| Compound | Symmetry | System | Method | Average volume per atom [Å3/atom] |
|---|---|---|---|---|
| HfLiTeSe | R3m | at 8 GPa | PBE | 20 |